First-principles data

- CsCl (110) [Pm-3m]/Na2Te (110) [Fm-3m] interface: r2SCAN+rVV10 ideal work of separation 0.257 J/m², shortest interatomic distance across the interface 2.74 angstrom, interface dipole -1.27 eV